First-principles data

NiAl (Pm-3m), Ta migration by the vacancy mechanism, on Al's site, paired with a vacancy of Al, rich limits set by the pure elements or spontaneous vacancies, ignoring other compounds | RPBE on r2SCAN geometries (remark: the same calculation in r2SCAN missed its lab check; an upper bound; diffusion in real samples may be far faster) | diffusion activation energy at the equilibrium vacancy concentration under Ni-rich conditions 2.41 eV | diffusion activation energy at the equilibrium vacancy concentration under Al-rich conditions 3.45 eV
monoclinic HfO2, defect pair of a N atom occupying an O lattice site and H in an interstitial position, on the O site with 3 Hf neighbours at a mean 2.08 Å, net spin 0 μB at charge +2 and 1 μB at charge +1 | r²SCAN (remark: one charge is never the lowest (negative U); one vibration describes it poorly; the host also self-traps holes; such barriers missed their lab check, and real ones can be far lower) | hole capture barrier Eb (classical, CCD, initial charge state q = +1) 0.46 eV
decomposition of CH3OH* to CH3O* + H* on the (110) surface of molybdenum precovered with ethylbenzene at 1.7 molecules per square nanometer, 1.75 nm² cell, PhEt: ethylbenzene | rev-vdW-DF2 (remark: this method missed its lab check on clean surfaces' barriers; the search may have missed a lower arrangement of the layer; any barrier to entering the layer is left out) | apparent activation energy relative to the gas-phase reactant -0.47 eV
TS2 for Ge–O bond cleavage in GeCl3-OGeH3 (GeO2 cluster model) by aqueous OH⁻, 3 further explicit waters, etchant at 1 mol/L, associative path; at this point: Ge-O forms | B3LYP-D4/C-PCM | Ge–O(leaving group) distance 1.806 Å | magnitude of the imaginary wavenumber 72 cm-1 | interatomic distance r(Ge-O) for the developing bond 2.713 Å | ∠(incoming group···central atom–leaving group) 78 degrees